We ran r2SCAN meta-GGA on Bi4NiS7 [No. 12] and found that its E_hull is 28 meV per atom, its atomization energy per atom is 3.28 eV/atom, its ρ_calc is 6.43 g/cm^3 and its formation energy with SOC is -0.303 eV/atom.